DFT results

Q: What does ωB97X-D3(BJ) give for an intermediate of the gas-phase ligand exchange Ta((CH3)3CN)(N(CH3)2)3 + SiH2Cl2 → TaH((CH3)3CN)(N(CH3)2)2 + SiHCl2N(CH3)2 (on the singlet surface but off the reaction path, with the old bonds as well as the new)?
A: The separation of the silicon and nitrogen atoms between which the reaction forms a bond is 1.78 Å and the Mayer bond index of the Si-N bond that the reaction creates is 0.94.

Q: What does B3LYP-D4/C-PCM give for TS4 for the aqueous cleavage of the Si-N bond in the Si(NH$_{2}$)F$_{2}$-NHSiH$_{3}$ cluster model of silicon nitride by H$_{2}$F$_{3}$⁻ (3 further explicit waters, etchant at 1 mol/L, associative path; at this point: 3 H transfers)?
A: The Si-N bond distance (bond to the leaving group) is 1.870 Å and the modulus of the imaginary frequency ω$_{i}$ is 955 cm^-1.

Q: What does B3LYP-D4/C-PCM give for the intermediate formed in water when H$_{3}$PO$_{4}$ cleaves the Si-N bond of Si(OH)$_{3}$-NH$_{2}$ (cluster model of Si3N4) (6 further explicit waters, etchant at 1 mol/L, associative path; at this point: adduct)?
A: The Si-N bond distance (bond to the leaving group) is 1.967 Å.

Q: What does B3LYP-D4/C-PCM give for the third transition state in the aqueous cleavage of the Si-N bond of Si(CH3)(NH2)2-NHSiH3 (a cluster model of SiCN) by HO2⁻ (keeping its O-O bond) (3 further explicit waters, etchant at 1 mol/L, associative path; at this point: Si-N breaks)?
A: The Si-N bond distance (bond to the leaving group) is 2.549 Å and the modulus of the imaginary frequency ω$_{i}$ is 90 cm^-1.

Task: estimate the B3LYP-D4/C-PCM result for the fifth transition state in the aqueous cleavage of the Si-N bond of Si(NH2)F2-N(SiH3)2 (a cluster model of silicon nitride) by HF2⁻ with NH4⁺ (3 further explicit waters, etchant at 1 mol/L, its parts already together, associative path; at this point: Si-N breaks).
Answer: Si-N bond distance (bond to the leaving group) 3.042 Å and modulus of the imaginary frequency ω$_{i}$ 58 cm^-1

Task: estimate the B3LYP-D4/C-PCM result for the second reaction intermediate for Si–N bond cleavage by NH$_{3}$ in the silicon nitride cluster model Si(NHSiH$_{3}$)$_{3}$-NH$_{2}$ in aqueous solution (3 further explicit waters, etchant at 1 mol/L, associative path; at this point: adduct).
Answer: Si-N bond distance (bond to the leaving group) 2.118 Å, interatomic distance between Si and O in the new bond 1.683 Å and angle between the newly formed bond and the leaving-group bond 87 deg

Task: estimate the B3LYP-D4/C-PCM result for the third intermediate in the aqueous cleavage of the Si-N bond of Si(NH2)2(OH)-NHSiH3 (a cluster model of silicon nitride) by acid hydrolysis with H3O⁺ (2 further explicit waters, etchant at 1 mol/L, associative path; at this point: adduct).
Answer: Si-N bond distance (bond to the leaving group) 1.765 Å

Task: estimate the B3LYP-D4/C-PCM result for the second intermediate in the aqueous cleavage of the Si-N bond of Si(OSiH3)(NH2)2-NHSiH3 (a cluster model of silicon oxynitride) by HF with H3PO4 (3 further explicit waters, etchant at 1 mol/L, its parts already together, associative path; at this point: adduct).
Answer: Si-N bond distance (bond to the leaving group) 1.710 Å, interatomic distance between Si and F in the new bond 1.712 Å and angle between the newly formed bond and the leaving-group bond 92 deg